We ran rev-vdW-DF2 on the surface reaction AlHI₂* → AlI₂* + H* over θ-CuAl₂(101) (Al/Cu termination) and found that its length of the breaking Al-H bond in the transition state is 2.57 Å, its ν_imag of the transition state (magnitude, slab frozen) is 216 cm⁻¹, its Bader charge on the adsorbate in the transition state (net) is -0.30 e and its ZPE difference between transition state and initial state is -0.03 eV.

When the reaction AlH3(N(CH3)3)* → AlH2(N(CH3)3)* + H* on Al/Co-terminated CoAl(110) precovered with 14.3 Al per nm² (0.91 nm² cell) is calculated with rev-vdW-DF2 (remark: the barrier may be too high, as the path starts above the reactants' lowest state), the length of the breaking Al-H bond in the transition state is 2.09 Å, the ν_imag of the transition state (magnitude, slab frozen) is 198 cm⁻¹ and the ZPE difference between transition state and initial state is -0.06 eV.